DFT results

r2SCAN predicts that Asᵢ in D03 TaW₃ has a binding energy of an extra arsenic atom to the host lattice of -6.85 eV, a change in cell volume induced by one extra arsenic atom of 25.6 Å³ and a change in total magnetic moment of the cell on adding one As atom of 0.00 Bohr magnetons.
r2SCAN gives Asᵢ in Sc₅S₇ (scandium sulfide) (C2/m) a binding energy of an extra arsenic atom to the host lattice of -2.51 eV, a change in cell volume induced by one extra arsenic atom of 30.3 Å³ and a change in total magnetic moment of the cell on adding one As atom of 0.00 Bohr magnetons.
r2SCAN gives Asᵢ in InIr₂O₆ (indium iridium oxide) (P2₁/m) (remark: may include the filling of a band) a binding energy of an extra arsenic atom to the host lattice of -0.80 eV.
r2SCAN gives Asᵢ in AlRuO₄ (aluminum ruthenium oxide) (P2₁/c) (remark: with one Al atom pushed out of its site, may include the filling of a band, with the framework broken) a binding energy of an extra arsenic atom to the host lattice of 1.55 eV.
r2SCAN gives Asᵢ in tetragonal Gd₂Mo₃O₁₂ a binding energy of an extra arsenic atom to the host lattice of -2.76 eV, a change in cell volume induced by one extra arsenic atom of -5.7 Å³ and a change in total magnetic moment of the cell on adding one As atom of 1 Bohr magnetons.
r2SCAN predicts that Asᵢ in Gd₃Y₁₃O₂₄ (gadolinium yttrium oxide) (P1) has a binding energy of an extra arsenic atom to the host lattice of -5.11 eV, a change in cell volume induced by one extra arsenic atom of 17.8 Å³ and a change in total magnetic moment of the cell on adding one As atom of -1 Bohr magnetons.
r2SCAN predicts that Asᵢ in W₅N₆ (tungsten nitride) (P6₃/mcm) has a binding energy of an extra arsenic atom to the host lattice of -5.14 eV, a change in cell volume induced by one extra arsenic atom of 10.5 Å³ and a change in total magnetic moment of the cell on adding one As atom of 0.00 Bohr magnetons.